Simulation summary

According to HSEsol+SOC, PdAl intermetallic (space group Pnma, orthorhombic) has a density of states within about 0.4 eV of the Fermi level of 0.214 states/eV per atom. According to SevenNet-l3i5 (machine-learned potential), MoWB₄ (molybdenum tungsten boride) (space group R3̄m, rhombohedral) ((2+2) SL) has a formation energy of -0.4 eV/atom. According to r2SCAN, Ba₄Cu₃Ag₃ intermetallic (space group P2₁/m, monoclinic) ((2+2) SL) has a volume of 31 Å³/atom. According to PBEsol, CoAg₂NiAl₄ intermetallic (space group Pmmm, orthorhombic) has a net magnetic moment of 0.0 μB/atom. At the PBEsol level, TiCo2AsP (space group P3m1) (1 + 1 superlattice) shows a calculated band gap of 0.0 eV. At the PBEsol level, YCu2Ni2In (space group Imm2) (1 + 1 superlattice) shows a formation energy of -0.3 eV/atom. At the EV93 level, CsRbMgCdSb₂ (space group Pmm2, orthorhombic) ((1+1) SL) shows a hole mass (harmonic mean over directions) of 0.444 m_e. At the PBEsol level, Zr₂Ge (zirconium germanide) (space group I4/mcm, tetragonal) shows a formation energy of -0.8 eV/atom.